Simulation summary

When interstitial H near the interface of Al2O3 on Al0.25Ga0.75N(0001) (4.6 Å into the amorphous Al2O3 from interface 2, the N face, (000-1), of Al0.25Ga0.75N against Al2O3, bonded to 1 O at charge +1, bonded to 2 Al at charge -1, Fermi level at the VBM of Al0.25Ga0.75N, against H2 molecules) is calculated with r²SCAN (remark: one site in one model; not checked against measurements), the formation energy (charge 0) is 2.33 eV and the formation energy (charge -1) is 3.25 eV. When CH3CH(CH2)CH3 adsorbed on Al-terminated θ-CuAl2(001) precovered with 2.7 (Cp) per nm² (slab cell with a surface area of 1.83 nm²) is calculated with optB88-vdW//rev-vdW-DF2 (remark: the same calculation in rev-vdW-DF2 missed its lab check on clean surfaces; the layer rearranges into a higher form than its reference, and a lower one may exist; the clean surface's cell may differ in width), the change in adsorption energy from the clean surface (positive if weaker) is 0.78 eV.